Computed values

| Formula | Symmetry | Case | Theory | Remark | Result |
|---|---|---|---|---|---|
| MnCr2Se4 | C2/m | at T = 600 K | r2SCAN | - | frequency ω at which the normalized cumulative κ_L of 100 nm grains reaches 50% 71 cm⁻¹; frequency ω at which the normalized cumulative κ_L of 100 nm grains reaches 90% 139 cm⁻¹ |
| YCuW2O8 | P2/c | at T = 300 K | r2SCAN | - | κ_L,a 2.2 W m⁻¹ K⁻¹; lattice contribution to the b-axis thermal conductivity 1.1 W m⁻¹ K⁻¹; lattice thermal conductivity κ_l in the c direction 1.5 W m⁻¹ K⁻¹ |
| CdZnO2 | P-4m2 | at T = 300 K | r2SCAN | - | lattice contribution to the thermal conductivity 16 W m⁻¹ K⁻¹; isotopically pure lattice thermal conductivity 17 W m⁻¹ K⁻¹; lattice thermal conductivity κ_L for 100 nm grains 10 W m⁻¹ K⁻¹; lattice thermal diffusivity (D_lat) 6.6 mm²/s; C_V 2.48 MJ/(m³ K); anharmonic phonon line width in % of frequency (heat-capacity-weighted average) 1.1 |
| MgCd2Se3 | Imm2 | - | r2SCAN+rVV10 and r2SCAN | signs depend on the cell's orientation | piezoelectric coefficient d15 -9.6 pC/N; piezoelectric coefficient d24 10.2 pC/N; piezoelectric coefficient d31 -5.5 pC/N; piezoelectric coefficient d32 4.9 pC/N; piezoelectric coefficient d33 0.7 pC/N |